DFT results

cyclo-C(O)CH2CHCHCHCHCHCH adsorption structure on Cu(111); r²SCAN+rVV10//rev-vdW-DF2 (remark: the same calculation in rev-vdW-DF2 missed its lab check); adsorption energy (negative values indicate binding) -1.91 eV; reaction energy to form it from the gases H2O, CH4 and H2 9.96 eV
bare Cu2O(111), ordered monolayer of the carboxylic acid C7H5F9O2 (R-COOH → RCOO* + H*, R = 1H,1H,2H,2H-perfluorohexyl, H* on a surface anion), 3.23 molecules per nm², 1 per cell; r²SCAN+rVV10 on rev-vdW-DF2 geometries (remark: this kind of calculation missed its lab check; such changes were mostly too negative; a non-stoichiometric surface may be more stable; protons moved, so the layer isn't quite the equation's product; includes a rearrangement of the surface); work function change upon coating (vacuum level shift, no band bending) 0.21 eV
polar orthorhombic HfO2 in #29, defect pair of an oxygen-site vacancy and substitutional nitrogen on the oxygen site, lowest-energy configuration for each charge state; r2SCAN (remark: not checked against measurements); lowest principal value of the defect elastic dipole, q = +1, Fermi energy at the valence-band maximum (expansion positive) -4.9 eV; elastic dipole P_mid (intermediate eigenvalue, positive for outward expansion of the crystal), charge +1, E_F = VBM 3.2 eV; largest principal value of the elastic dipole tensor in charge state +1 with the Fermi level at the VBM (positive for lattice expansion) 7.2 eV
amorphous oxide with a metal composition of In:Ga:Zn = 1:3:2, Ga atom (bonded to 5 O at 1.86 to 2.02 Å), defect-free quenched configuration #3; r2SCAN (remark: such values missed their lab check; a learned potential made the glass); nuclear quadrupole coupling constant C_Q of ⁷¹Ga 23.3 MHz; quadrupole asymmetry parameter η 0.88
amorphous oxide with a metal composition of In:Ga:Zn = 1:1:4, O atom (bonded to 3 In and 1 Zn; 3.90 Å from the defect) at interstitial H (charge -1; as a hydroxyl; nearest metals Ga at 2.5 Å, Zn at 2.7 Å, In at 2.8 Å, Ga at 3.4 Å and Zn at 3.6 Å); r2SCAN (remark: such values missed their lab check; a learned potential made the glass; metals trap two of the electrons, and in HSE06 such forms are almost never as stable as charge +1; includes a lasting rearrangement of the glass); ¹⁷O C_Q 2.37 MHz; quadrupole asymmetry parameter η 0.77
Zn-substituted wurtzite Al0.67Sc0.33N, 18.8% on cation sites, with 6.25% of N sites vacant to compensate, zero external stress, random alloy modelled by one Al23Sc16Zn9N45 SQS; r2SCAN; static dielectric constant in the c-plane, strain-clamped 9.67; ε_33^S (static) 14.65
BaSi in #63, r2SCAN-relaxed structure, c < a < b; r²SCAN + spin-orbit coupling + Boltzmann transport with a constant mean free path (remark: not checked against measurements); [ρ(B) − ρ(0)]/ρ(0) (orbital, B ⊥ J, mean of three axes, Bλ = 100 T nm) 2.3 %; [ρ(B) − ρ(0)]/ρ(0) (orbital, B ⊥ J, mean of three axes, Bλ = 1000 T nm) 110 %; ordinary (orbital) longitudinal magnetoresistance averaged over three axes at a field–mean-free-path product of 100 T nm 0.28 %; ordinary (orbital) longitudinal magnetoresistance averaged over three axes at a field–mean-free-path product of 1000 T nm 4.0 %
4H-SiC in P63mc, Zn on C's site, 4H polytype, hexagonal (h) C site, charge -1, 1 unpaired electron, no free-carrier scattering, 1e20 defects/cm³; HSE06 (partly with r²SCAN force constants) + T-matrix and Boltzmann transport (remark: the same calculation in r2SCAN missed its lab check on dopants that give free carriers; the defect's scattering is probably a little low; leaves out scattering by the defect's spin or reorientation; rough, as its electronic state depends on the k-points); 300 K lattice thermal conductivity k_⊥c 98.2 W/mK; lattice thermal conductivity along the c axis at 300 K 104 W/mK